DFT results

(111)B-oriented GaAs with a clean 2×2 surface, reaction Ga(C2H5)3(g) → Ga(C2H5)2* + C2H5* (dissociative adsorption) at two atoms of one trimer (bare As and bare As), A = 1.66 nm² per surface cell; ωB97M-V//r2SCAN+rVV10 (remark: r2SCAN+rVV10 missed its lab check on barriers); activation barrier relative to the adsorbed state: 1.55 eV; E_TS − E(separated reactants): 0.71 eV; overall energy barrier (largest rise from any state to a later one): 1.55 eV